Calculated properties

In7AlSb24S48 (Cm) by HSE06+D3 => calculated band gap in the presence of spin-orbit coupling 1.90 eV, calculated density 4.53 g/cm³, energy relative to competing phases 117 meV per atom
ordered Sr0.125Ca0.875In2O4 (P-43m) by r²SCANh => calculated band gap in the presence of spin-orbit coupling 3.41 eV, calculated density 5.65 g/cm³, energy relative to competing phases 22 meV per atom
Al8Cd16Ag7NaS32 (I-42m) by r²SCANh => calculated band gap in the presence of spin-orbit coupling 2.48 eV, calculated density 4.25 g/cm³, energy relative to competing phases 2 meV per atom
Ga8Cd15PbAg8S32 (P1) by r²SCANh => calculated band gap in the presence of spin-orbit coupling 1.96 eV, calculated density 4.76 g/cm³, energy relative to competing phases 11 meV per atom
In16CdSr15O40 (P1) by r²SCANh => calculated band gap in the presence of spin-orbit coupling 2.09 eV, calculated density 5.84 g/cm³, energy relative to competing phases 58 meV per atom
InGa7N8 (Cm) by HSE06 => calculated band gap in the presence of spin-orbit coupling 2.73 eV